Computed values

WLaSb3 [Pbcm] / PBE / volume 26.2 Å³/atom